Simulation summary

Within HSE06 on r2SCAN geometries, an O atom (bonded to 2 Ga and 2 Zn at 1.87 to 2.11 Å) in amorphous InGaZnO4 (cooled at 3 K/ps) (defect-free, quenched sample 1) (remark: such values missed their lab check; a learned potential made the glass) is found to have a C_Q(¹⁷O) of 4.97 MHz.